{"formula": "Pd₂Pt₄V", "sg": "C2/m, No. 12", "case": "(001)-oriented surface, 12.2 Å thin film", "xc": "rMS-RPBEl", "remark": "doubtful: it includes the strain energy of another functional's geometry", "surface energy per unit area [J/m^2]": 2.01}
{"formula": "Hg₂U", "sg": "P6/mmm, No. 191", "case": "(11-20)-oriented surface, 5.1 Å thin film", "xc": "DFT (PBEsol)", "surface energy per unit area [J/m^2]": 1.03}
{"formula": "Hg₂MgS₃", "sg": "Imm2, No. 44", "case": "(010)-oriented surface, 18.4 Å thin film", "xc": "HSE06 hybrid DFT", "surface energy per unit area [J/m^2]": 0.23}
{"formula": "ordered Ga₀.₈Al₀.₂P₀.₆Sb₀.₄", "sg": "Cm, No. 8", "case": "(010)-oriented surface, 6.1 Å thin film", "xc": "PET-OMat-S (machine-learned potential)", "surface energy per unit area [J/m^2]": 0.60}
{"formula": "Ag₂LaSn", "sg": "P6₃/mmc, No. 194", "case": "(10-10)-oriented surface, 12.4 Å thin film", "xc": "HSE12", "remark": "doubtful: it includes the strain energy of another functional's geometry", "surface energy per unit area [J/m^2]": 0.99}
{"formula": "MgCd3S3Se", "sg": "P3m1", "case": "(11-20) surface, 10.4 Å film", "xc": "HSE06 hybrid DFT", "surface energy per unit area [J/m^2]": 0.37}
{"formula": "KNa2", "sg": "P63/mmc", "case": "(10-10) surface, 6.3 Å film", "xc": "PET-OMAD-S (machine-learned potential)", "surface energy per unit area [J/m^2]": 0.14}
{"formula": "SrTl₃", "sg": "Pm-3m, No. 221", "case": "(111)-oriented surface, 11.3 Å thin film", "xc": "HSE06 hybrid DFT", "remark": "doubtful: it includes the strain energy of another functional's geometry", "surface energy per unit area [J/m^2]": 0.41}
{"formula": "Co₄NiPt", "sg": "P6/mmm, No. 191", "case": "(11-20)-oriented surface, 8.0 Å thin film", "xc": "PET-OMat-S (machine-learned potential)", "surface energy per unit area [J/m^2]": 1.98}
{"formula": "Ni7As2Te", "sg": "I4/mmm", "case": "(100) surface, 3.8 Å film", "xc": "r2SCAN meta-GGA", "surface energy per unit area [J/m^2]": 1.21}
{"formula": "La₃RuSn", "sg": "P2₁/m, No. 11", "case": "(010)-oriented surface, 7.2 Å thin film", "xc": "HSE06 hybrid DFT", "remark": "doubtful: it includes the strain energy of another functional's geometry", "surface energy per unit area [J/m^2]": 0.92}
{"formula": "As₄BGa₄Sb", "sg": "R3m, No. 160", "case": "(11-20)-oriented surface, 3.9 Å thin film", "xc": "HSE06 hybrid DFT", "remark": "doubtful: it includes the strain energy of another functional's geometry", "surface energy per unit area [J/m^2]": 0.35}
{"formula": "ordered Mg₀.₅Zn₀.₅S", "sg": "Pmc2₁, No. 26", "case": "(010)-oriented surface, 6.8 Å thin film", "xc": "DFT (PBEsol)", "surface energy per unit area [J/m^2]": 0.56}
{"formula": "Cd₆S₂Se₃Te", "sg": "P31m, No. 157", "case": "(10-10)-oriented surface, 12.9 Å thin film", "xc": "DFT-LDA", "remark": "doubtful: it includes the strain energy of another functional's geometry", "surface energy per unit area [J/m^2]": 0.47}
{"formula": "PtTa", "sg": "P4/nmm, No. 129", "case": "(110)-oriented surface, 11.8 Å thin film", "xc": "DFT-LDA", "remark": "doubtful: it includes the strain energy of another functional's geometry", "surface energy per unit area [J/m^2]": 2.54}
{"formula": "Br₃ClMgRb₂", "sg": "Immm, No. 71", "case": "(100)-oriented surface, 7.5 Å thin film", "xc": "HSE06 hybrid DFT", "surface energy per unit area [J/m^2]": 0.18}
{"formula": "BaPt3", "sg": "R-3m", "case": "(10-10) surface, 6.6 Å film", "xc": "DFT-LDA", "remark": "doubtful: it includes the strain energy of another functional's geometry", "surface energy per unit area [J/m^2]": 1.89}
{"formula": "Al₅Rh₄Ti", "sg": "P4/mmm, No. 123", "case": "(110)-oriented surface, 6.3 Å thin film", "xc": "r2SCAN meta-GGA", "surface energy per unit area [J/m^2]": 2.02}
{"formula": "ordered PbSe₀.₅Te₀.₅", "sg": "P4/nmm, No. 129", "case": "(001)-oriented surface, 12.6 Å thin film", "xc": "r2SCAN meta-GGA", "surface energy per unit area [J/m^2]": 0.18}
{"formula": "CrTe₄Ti₂", "sg": "C2/m, No. 12", "case": "(110)-oriented surface, 3.6 Å thin film", "xc": "DFT (PBEsol)", "surface energy per unit area [J/m^2]": 0.58}
{"formula": "CaIn₂Ni₂", "sg": "I4/mmm, No. 139", "case": "(100)-oriented surface, 8.6 Å thin film", "xc": "SevenNet-l3i5 (machine-learned potential)", "surface energy per unit area [J/m^2]": 0.64}
{"formula": "Ge₂RhYZn", "sg": "I-4m2, No. 119", "case": "(100)-oriented surface, 6.0 Å thin film", "xc": "SevenNet-0 (machine-learned potential)", "surface energy per unit area [J/m^2]": 0.85}
{"formula": "Ca₃Ge₂La", "sg": "Pmc2₁, No. 26", "case": "(110)-oriented surface, 4.2 Å thin film", "xc": "DFT (PBEsol)", "surface energy per unit area [J/m^2]": 0.76}
{"formula": "ClF₆K", "sg": "R-3, No. 148", "case": "(11-20)-oriented surface, 3.7 Å thin film", "xc": "r2SCAN meta-GGA", "surface energy per unit area [J/m^2]": 0.12}